Within DD-r2SCAN + one-dimensional multiphonon theory with HSE06 coupling, Ru(Hf) in m-hafnium(IV) oxide (N↑ − N↓ equivalent to 3 μB at q = +1 and 2 μB at q = 0) (remark: the host also self-traps holes; depends on where the coupling is taken; such values missed their lab check badly, and real capture can be far faster) is found to have a direct multiphonon capture cross-section at 300 K (hole capture at charge 0) of 9e-22 cm².